Computed values

Crystal & Space group & Case & Functional & Remark & Result \\
\hline
WReS3Te & P21/m & sheet, 1 layer & r2SCAN+rVV10 & - & electronic density of states near the Fermi level (within about 0.2 eV) 0.421 states/eV per atom \\
CoNiSi4 & R-3m & (11-20) surface, 3.8 Å film & PBEsol & - & electronic density of states near the Fermi level (within about 0.2 eV) 0.496 states/eV per atom \\
tetragonal zinc tin antimonide (ZnSnSb$_2$) & P$\bar{4}$m2, no. 115 & (001) face, film thickness 9.4 Å & PBEsol & doubtful & electronic density of states near the Fermi level (within about 0.2 eV) 0.215 states/eV per atom \\
tetragonal tungsten monophosphide (WP) & I4$_1$md, no. 109 & (110) face, film thickness 6.8 Å & PBEsol & - & electronic density of states near the Fermi level (within about 0.2 eV) 0.744 states/eV per atom \\
cubic zirconium dodecaboride (ZrB$_{12}$) & Fm$\bar{3}$m, no. 225 & (001) face, film thickness 3.7 Å & PBEsol & - & electronic density of states near the Fermi level (within about 0.2 eV) 0.442 states/eV per atom \\
monoclinic NbMoS$_4$ & C2/m, no. 12 & nanosheet, 2 ML & LDA & - & electronic density of states near the Fermi level (within about 0.2 eV) 0.526 states/eV per atom \\
tetragonal manganese disilicide (MnSi$_2$) & I4/mcm, no. 140 & - & r2SCAN & - & electronic density of states near the Fermi level (within about 0.2 eV) 0.524 states/eV per atom \\
orthorhombic Pd$_2$GeSi & Pmn2$_1$, no. 31 & - & r2SCAN & - & electronic density of states near the Fermi level (within about 0.2 eV) 0.251 states/eV per atom \\
hexagonal palladium monotelluride & - & (11$\bar{2}$0) face, film thickness 6.3 Å & PBE & - & electronic density of states near the Fermi level (within about 0.2 eV) 0.463 states/eV per atom \\
TiSSe & P3m1 & - & revPBE & - & electronic density of states near the Fermi level (within about 0.2 eV) 0.240 states/eV per atom; average Fermi velocity 3.652 10⁵ m/s \\
CoNiAl2 & Pmm2 & - & PBE & - & electronic density of states near the Fermi level (within about 0.2 eV) 0.632 states/eV per atom; average Fermi velocity 3.048 10⁵ m/s \\
face-centered cubic elemental tin & - & - & WC & - & electronic density of states near the Fermi level (within about 0.2 eV) 0.546 states/eV per atom; average Fermi velocity 14.49 10⁵ m/s \\
tetragonal MoGeSi & I4mm, no. 107 & - & BLYP & - & electronic density of states near the Fermi level (within about 0.2 eV) 0.123 states/eV per atom \\
orthorhombic WMo & Cmme, no. 67 & (010) face, film thickness 8.9 Å & PBEsol & - & electronic density of states near the Fermi level (within about 0.2 eV) 0.808 states/eV per atom \\
TiNbRu2 & Fm-3m & (110) surface, 8.7 Å film & r2SCAN & doubtful & electronic density of states near the Fermi level (within about 0.2 eV) 0.632 states/eV per atom \\
tetragonal TaTiC$_2$ & P4/mmm, no. 123 & (110) face, film thickness 4.4 Å & revPBE & - & electronic density of states near the Fermi level (within about 0.2 eV) 0.352 states/eV per atom \\